First-principles data

optB88-vdW gives the La2CoPtO6 (010) surface [P2_1/c] (film thickness 11.6 Å) (remark: doubtful: it includes the strain energy of another functional's geometry) a surface energy of 1.3 J/m2.